Computed values

When B1 YP is calculated with r²SCAN, the average Y vibrational frequency ω_av is 150 cm-1 and the average P vibrational frequency ω_av is 260 cm-1.

When BiCuOTe in P4/nmm is calculated with r²SCAN, the phonon band center is 148 cm-1, the Θ_D from the first moment of the phonon DOS is 284 K, the largest frequency gap in the phonon band structure is 34 cm-1, the vibrational energy at 0 K is 27.5 meV per atom and the specific heat c_v at 298 K is 0.226 J/g·K.

When CoMn(PO₄)₂ in P2₁/m is calculated with r2SCAN+U, the average Co vibrational frequency ω_av is 242 cm-1, the average Mn vibrational frequency ω_av is 265 cm-1, the average P vibrational frequency ω_av is 622 cm-1 and the average O vibrational frequency ω_av is 516 cm-1.

When ordered Hf₀.₈₇₅Ti₀.₁₂₅O₂ in P1̄ is calculated with r²SCAN, the average Hf vibrational frequency ω_av is 169 cm-1, the average Ti vibrational frequency ω_av is 299 cm-1 and the average O vibrational frequency ω_av is 466 cm-1.

We ran r2SCAN+rVV10 on AuSb₂F₁₂ in P1̄ and found that its average Au vibrational frequency ω_av is 104 cm-1, its average Sb vibrational frequency ω_av is 238 cm-1 and its average F vibrational frequency ω_av is 321 cm-1.

When Ag₂MgSnTe₄ in I4̄ is calculated with r2SCAN+rVV10, the average Ag vibrational frequency ω_av is 77 cm-1, the average Mg vibrational frequency ω_av is 229 cm-1, the average Sn vibrational frequency ω_av is 129 cm-1 and the average Te vibrational frequency ω_av is 103 cm-1.

We ran r2SCAN+rVV10 on As₂Se₂S in C2/m and found that its average As vibrational frequency ω_av is 139 cm-1, its average Se vibrational frequency ω_av is 127 cm-1 and its average S vibrational frequency ω_av is 211 cm-1.

When Pt₂AlCrO₈ in Immm is calculated with r²SCAN, the phonon band center is 437 cm-1, the Θ_D from the first moment of the phonon DOS is 837 K, the largest frequency gap in the phonon band structure is 7 cm-1, the vibrational energy at 0 K is 81.2 meV per atom and the specific heat c_v at 298 K is 0.346 J/g·K.

When Sr₂AlGeP in P2₁/m is calculated with r2SCAN+rVV10, the average Sr vibrational frequency ω_av is 107 cm-1, the average Al vibrational frequency ω_av is 268 cm-1, the average Ge vibrational frequency ω_av is 125 cm-1 and the average P vibrational frequency ω_av is 250 cm-1.

When H₃PO₄ in P2₁/c is calculated with r2SCAN+rVV10, the average H vibrational frequency ω_av is 1581 cm-1, the average P vibrational frequency ω_av is 629 cm-1 and the average O vibrational frequency ω_av is 505 cm-1.

We ran r2SCAN+rVV10 on ordered BaTe₀.₅Se₂.₅ in Cm and found that its average Ba vibrational frequency ω_av is 71 cm-1, its average Te vibrational frequency ω_av is 101 cm-1 and its average Se vibrational frequency ω_av is 120 cm-1.

We ran r²SCAN on YN in P63/mmc and found that its average Y vibrational frequency ω_av is 194 cm-1 and its average N vibrational frequency ω_av is 428 cm-1.

We ran r²SCAN on Li₂PdP₂O₇ in Imma and found that its average Li vibrational frequency ω_av is 379 cm-1, its average Pd vibrational frequency ω_av is 190 cm-1, its average P vibrational frequency ω_av is 629 cm-1 and its average O vibrational frequency ω_av is 535 cm-1.

When C₈H₈Br₂CoN₄ in I4₁22 is calculated with r2SCAN+rVV10, the average Co vibrational frequency ω_av is 179 cm-1, the average C vibrational frequency ω_av is 861 cm-1, the average N vibrational frequency ω_av is 725 cm-1, the average H vibrational frequency ω_av is 1680 cm-1 and the average Br vibrational frequency ω_av is 95 cm-1.

When Ag₂CuSbS₄ in I4̄2m is calculated with r²SCAN, the average Ag vibrational frequency ω_av is 67 cm-1, the average Cu vibrational frequency ω_av is 111 cm-1, the average Sb vibrational frequency ω_av is 144 cm-1 and the average S vibrational frequency ω_av is 234 cm-1.

When MgMnIn₄Se₈ in R3m is calculated with r2SCAN+rVV10, the phonon band center is 139 cm-1, the Θ_D from the first moment of the phonon DOS is 267 K, the largest frequency gap in the phonon band structure is 21 cm-1, the vibrational energy at 0 K is 25.9 meV per atom and the specific heat c_v at 298 K is 0.285 J/g·K.